Simulation summary

Within transition-state theory on rev-vdW-DF2//r2SCAN+rVV10, the reaction Ru(cymene)(chd·H)* + H2 → RuH(cymene)* + chd·H2 on methylated amorphous SiO2 (a model of SiOCH), with 2.8 Si-CH3 and 1.4 OH per nm², carrying the product of O-H* + Ru(cymene)(chd) → O-Ru(cymene)(chd·H)* (1.45 nm² cell, gas at 10 Pa) (remark: not checked against measurements; a higher saddle may lie on the way; a lower path may exist; one patch of a glass that a learned potential made; the slab may have a lower form) is found to have a Arrhenius activation energy of the reaction from the adsorbed state (250 °C) of 0.68 eV, a log10 of the rate constant of the reaction from the adsorbed state in s⁻¹ (250 °C) of 5.0, a log10 of the reverse rate constant in s⁻¹ (250 °C) of 7.9 and a log10 of the reaction probability per collision (250 °C) of -7.9. The reaction Ta(NtBu)(NMe2)3 → C10H26N4Ta* + H* (by C-H scission; Ta(NtBu)(NMe2)3 = (tert-butylimido)tris(dimethylamido)tantalum) on pristine Ru(0001) (1.01 nm² cell, gas at 10 Pa) was studied in transition-state theory on optB88-vdW//r2SCAN+rVV10 (remark: r2SCAN+rVV10 missed its lab check on sticking probabilities; crowded by its periodic images; with estimated vibrations), where its Arrhenius activation energy of the reaction from the adsorbed state (250 °C) equals 0.53 eV, its log10 of the rate constant of the reaction from the adsorbed state in s⁻¹ (250 °C) equals 7.6, its log10 of the reverse rate constant in s⁻¹ (250 °C) equals 3.1 and its log10 of the reaction probability per collision (250 °C) equals 0.0.